First-principles data

| crystal | symmetry | system | functional | remark | result | expt. |
|---|---|---|---|---|---|---|
| GePbC | P3m1, no. 156 | - | PET-OMAD-S (machine-learned potential) | - | V/N 19.2 Å3/atom | - |
| tetragonal NaNbO3 | P4/mbm | +1% biaxial strain in the (100) plane | PBEsol | - | electron effective mass m* 0.40 m_0 | - |
| lithium hexachloroniobate | R-3, no. 148 | uniaxial [0001] strain of -0.8% | LDA | - | electron effective mass m* 1.36 m_0 | - |
| Sr2TiSnO6 | I4/m, no. 87 | uniaxial ε_[100] = +1.6%, ε⊥ = 0 | MACE-MPA-0 (machine-learned potential) | - | wavenumber of the lowest-lying optical phonon at the Brillouin zone centre (negative if imaginary) -60.72 cm⁻¹ | - |
| ordered In0.6Ga0.4Sb | R3m, no. 160 | - | MACE-MPA-0 (machine-learned potential) | - | elastic tensor component C44 17.27 GPa; Poisson's ratio νH in the Hill approximation 0.302; Vickers hardness predicted by an empirical model 3.018 GPa; longitudinal wave speed cL in a polycrystal 3.614 km/s; polycrystalline shear wave velocity 1.924 km/s; Debye temperature from elastic wave velocities 198.3 K | - |
| ZrSiC2 | R3m | - | PBEsol | - | electron effective mass m* 0.49 m_0 | - |
| WNbS2Se2 | P3m1 | +1.6% biaxial strain in the (0001) plane | PBE+D3(BJ) | - | density of states N(E) averaged over approximately EF ± 0.2 eV 0.482 states/eV per atom | - |
| CoZr3Ni2Si3 | P3m1, no. 156 | -3% (0001) biaxial strain | PBE | - | V/N 16.5 Å3/atom | - |
| WHfS2Se2 | Pm | on the lattice of WMoS2Se2 | r2SCAN | - | density of states N(E) averaged over approximately EF ± 0.4 eV 0.434 states/eV per atom | - |
| CsGaO2 | Fd-3m | at 10 GPa | mBJ | - | calculated smallest valence-to-conduction band gap at the same k-point 5.656 eV | - |
| Ni | Fm-3m | - | LDA | - | lattice parameter a 3.423 Å; calculated density 9.718 g/cc; average nearest-neighbour interatomic distance 2.421 Å | a = 3.524 Å (cubic), density 8.8 g/cm³ |
| MgLaLuO4 | I4mm | - | SCAN | - | enthalpy of formation -3.44 eV per atom | - |
| Ge2Au2Te5 | P-3m1, no. 164 | uniaxial ε_[1-100] = -2.4%, ε⊥ = 0 | rev-vdW-DF2 | doubtful | density of states N(E) averaged over approximately EF ± 0.2 eV 0.395 states/eV per atom | - |
| Mg4CuS5 | I4/mmm, no. 139 | - | SevenNet-0 (machine-learned potential) | - | Hill shear modulus 33.36 GPa; Young's modulus E in the Hill approximation 86.22 GPa; elastic tensor component C11 115.9 GPa; elastic tensor component C12 41.55 GPa; elastic tensor component C13 48.79 GPa; elastic tensor component C33 113.0 GPa | - |
| TiMoCo6 | P-6m2, no. 187 | -2.4% (0001) biaxial strain | r2SCAN | - | lattice parameter a 4.914 Å; c 4.111 Å; calculated density 9.607 g/cc; average nearest-neighbour interatomic distance 2.390 Å; shortest bond length from Mo to its first coordination sphere 2.458 Å; longest Mo–X distance (X = first-shell neighbor) 2.523 Å | - |
| V3Al | Pm-3n, no. 223 | - | PBEsol | - | V/N 13.4 Å3/atom | - |